We ran ωB97M-V//ωB97X-D3(BJ) on gaseous Si(NMe2)3(OEt) (name: tris(dimethylamino)(ethoxy)silane) (remark: not checked against measurements) and found that its vertical ionisation energy (VIE) is 7.87 eV and its AIE is 7.26 eV.

When interstitial Ti in diamond cubic Si (Fd-3m) (net spin 3 μB at charge +1 and 2 μB at charge 0) is calculated with r2SCAN (remark: this level is far from its measurements; such values missed their lab check), the reorganisation energy λ for q = +1, starting at the q = 0 equilibrium geometry is 0.04 eV, the Huang–Rhys factor for lattice relaxation after the charge-state change 0 → +1, evaluated in charge state +1 is 1.2, the effective phonon energy at charge +1, +1/0 configuration coordinate is 29 meV, the reorganisation energy λ for q = 0, starting at the q = +1 equilibrium geometry is 0.03 eV, the Huang–Rhys factor for lattice relaxation after the charge-state change +1 → 0, evaluated in charge state 0 is 1.1 and the effective phonon energy at charge 0, +1/0 configuration coordinate is 27 meV.

When a substrate-free HfO2 film 6 cation layers thick, cut parallel to the (100) plane of the monoclinic P21/c crystal (with 2 HF taken up on each face per 27 Å² cell) is calculated with HSE06 on r2SCAN+rVV10 geometries (remark: not checked against measurements; sensitive to the arrangement of H; the k-mesh can miss a band edge), the ionization energy averaged over both surfaces is 8.80 eV, the average electron affinity (EA) of the top and bottom surfaces is 2.95 eV and the calculated band-gap energy (counting any surface states) is 5.85 eV.

When a Si dangling bond (backed by three Si) near the interface of ZrO2/SiO2 on Si(001) (0.7 Å into the Si from interface 4, the lower (001) face of Si against SiO2, Fermi level at the VBM of Si, against H2 molecules) is calculated with HISS (remark: one site in one model; not checked against measurements), the formation energy of the defect in charge state +1 relative to the same site passivated by hydrogen is 1.09 eV, the formation energy of the defect in charge state 0 relative to the same site passivated by hydrogen is 1.11 eV and the formation energy of the defect in charge state -1 relative to the same site passivated by hydrogen is 2.23 eV.